DFT results

Compound & Symmetry & Method & Result & experimental value \\
\hline
aluminum vanadate & No. 2 & r²SCAN & crystal density 3.33 g/cm3; E_hull (compound itself excluded from the hull) -34 meV atom⁻¹; cohesive energy of the solid 6.13 eV atom⁻¹ & - \\
hafnium pentatelluride & No. 63 & vdW-DF-cx & crystal density 6.96 g/cm3; E_hull (compound itself excluded from the hull) 0 meV atom⁻¹; total DOS at the Fermi energy 0.09 per eV per atom & density = 6.806 g/cm³ (298 K, pycnometry) \\
Gd₄O₄Se₃ & No. 8 & r²SCAN & crystal density 7.48 g/cm3; E_hull (compound itself excluded from the hull) -10 meV atom⁻¹; cohesive energy of the solid 6.23 eV atom⁻¹ & Gd4O4Se3 (phase not stated): density = 7.35 g/cm³ (directly measured density) \\
AuYS₂ & No. 194 & r²SCAN & crystal density 5.44 g/cm3; E_hull (compound itself excluded from the hull) 48 meV atom⁻¹; cohesive energy of the solid 4.86 eV atom⁻¹ & - \\
YAl3O6 & C2/c & r²SCAN & crystal density 4.14 g/cm3; E_hull (compound itself excluded from the hull) 42 meV atom⁻¹; cohesive energy of the solid 6.64 eV atom⁻¹ & - \\
Cu₅VO₁₀As & No. 14 & r2SCAN+U & crystal density 5.11 g/cm3; E_hull (compound itself excluded from the hull) 12 meV atom⁻¹ & - \\
La₄Te₇ & No. 111 & r2SCAN+rVV10 & crystal density 6.52 g/cm3; E_hull (compound itself excluded from the hull) 19 meV atom⁻¹; cohesive energy of the solid 4.87 eV atom⁻¹; total DOS at the Fermi energy 0.14 per eV per atom & - \\
TeSe₂ & No. 5 & r2SCAN+rVV10 & crystal density 5.48 g/cm3; E_hull (compound itself excluded from the hull) -5 meV atom⁻¹; cohesive energy of the solid 2.65 eV atom⁻¹ & - \\
Dy₂TeSe₂ & No. 71 & r2SCAN+rVV10 & crystal density 6.44 g/cm3; E_hull (compound itself excluded from the hull) 12 meV atom⁻¹ & - \\
Cr₂MgSe₄ & No. 227 & r²SCAN & crystal density 4.79 g/cm3; E_hull (compound itself excluded from the hull) -16 meV atom⁻¹; cohesive energy of the solid 3.72 eV atom⁻¹ & - \\
BaMn₂O₉P₂ & No. 5 & r2SCAN+U & crystal density 4.03 g/cm3; E_hull (compound itself excluded from the hull) 31 meV atom⁻¹ & - \\
AlZn₂NaS₄ & No. 31 & r2SCAN+rVV10 & crystal density 3.06 g/cm3; E_hull (compound itself excluded from the hull) 43 meV atom⁻¹; cohesive energy of the solid 3.72 eV atom⁻¹ & - \\
BeSc₂Si₃ & No. 69 & r²SCAN & crystal density 3.24 g/cm3; E_hull (compound itself excluded from the hull) 29 meV atom⁻¹; cohesive energy of the solid 4.90 eV atom⁻¹; total DOS at the Fermi energy 0.17 per eV per atom & - \\
IrLaCa₂ & No. 62 & vdW-DF-cx & crystal density 5.86 g/cm3; E_hull (compound itself excluded from the hull) 28 meV atom⁻¹; total DOS at the Fermi energy 0.65 per eV per atom & - \\
Zr₂Te₃ & No. 12 & r²SCAN & crystal density 6.54 g/cm3; E_hull (compound itself excluded from the hull) 53 meV atom⁻¹; cohesive energy of the solid 4.66 eV atom⁻¹; total DOS at the Fermi energy 0.55 per eV per atom & - \\
Cs2Sn2O3 & Pnma & r2SCAN+rVV10 & crystal density 4.99 g/cm3; E_hull (compound itself excluded from the hull) -51 meV atom⁻¹; cohesive energy of the solid 4.06 eV atom⁻¹ & density = 4.84 g/cm³ (orthorhombic) \\
Ruddlesden–Popper Ti₂Sr₃O₇ & No. 139 & r²SCAN & crystal density 5.05 g/cm3; E_hull (compound itself excluded from the hull) -2 meV atom⁻¹; cohesive energy of the solid 6.28 eV atom⁻¹ & - \\
NbTaO₅ & No. 62 & r2SCAN+rVV10 & crystal density 4.73 g/cm3; E_hull (compound itself excluded from the hull) 138 meV atom⁻¹; cohesive energy of the solid 7.09 eV atom⁻¹ & - \\
Ca3GaN3 & C2/m & r²SCAN & crystal density 3.72 g/cm3; E_hull (compound itself excluded from the hull) 57 meV atom⁻¹; cohesive energy of the solid 4.26 eV atom⁻¹ & - \\
T2-MgAl2C2 & P-3m1 & r²SCAN & crystal density 2.98 g/cm3; E_hull (compound itself excluded from the hull) -32 meV atom⁻¹ & - \\
GaMgPr & No. 189 & r²SCAN & crystal density 5.28 g/cm3; E_hull (compound itself excluded from the hull) -54 meV atom⁻¹; total DOS at the Fermi energy 0.13 per eV per atom & - \\
BeCaO₂ & No. 19 & r²SCAN & crystal density 3.34 g/cm3; E_hull (compound itself excluded from the hull) 161 meV atom⁻¹; cohesive energy of the solid 5.83 eV atom⁻¹ & - \\
GaZn₂NaSe₄ & No. 121 & r²SCAN & crystal density 4.54 g/cm3; E_hull (compound itself excluded from the hull) 49 meV atom⁻¹ & - \\
TiSc₂N₃ & No. 71 & r²SCAN & crystal density 4.69 g/cm3; E_hull (compound itself excluded from the hull) 12 meV atom⁻¹; cohesive energy of the solid 6.60 eV atom⁻¹; total DOS at the Fermi energy 0.24 per eV per atom & - \\
V₂Mg₂CuO₈ & No. 14 & r2SCAN+U & crystal density 3.95 g/cm3; E_hull (compound itself excluded from the hull) 3 meV atom⁻¹ & - \\
nickel orthosilicate spinel & - & r2SCAN+U & crystal density 5.32 g/cm3 & density = 5.35 g/cm³ (spinel, 298 K, X-ray) \\
WAl₆O₁₂ & No. 148 & r²SCAN & crystal density 5.19 g/cm3; E_hull (compound itself excluded from the hull) 137 meV atom⁻¹; cohesive energy of the solid 6.31 eV atom⁻¹ & - \\
Sr2CuGaO3S & P4/nmm & r²SCAN & crystal density 5.50 g/cm3; E_hull (compound itself excluded from the hull) 15 meV atom⁻¹; cohesive energy of the solid 4.94 eV atom⁻¹ & - \\
TiSe₅ & No. 63 & rev-vdW-DF2 & crystal density 5.05 g/cm3; E_hull (compound itself excluded from the hull) -11 meV atom⁻¹; total DOS at the Fermi energy 0.01 per eV per atom & - \\
AlPdSc₂ & No. 225 & r²SCAN & crystal density 4.92 g/cm3; E_hull (compound itself excluded from the hull) 69 meV atom⁻¹; cohesive energy of the solid 4.58 eV atom⁻¹; total DOS at the Fermi energy 0.57 per eV per atom & - \\
Fe₆Ge₂B & No. 189 & r²SCAN & crystal density 7.97 g/cm3; E_hull (compound itself excluded from the hull) 22 meV atom⁻¹; cohesive energy of the solid 4.76 eV atom⁻¹; total DOS at the Fermi energy 0.51 per eV per atom & - \\
VMgO₃ & No. 2 & r2SCAN+U & crystal density 4.09 g/cm3; E_hull (compound itself excluded from the hull) 21 meV atom⁻¹ & - \\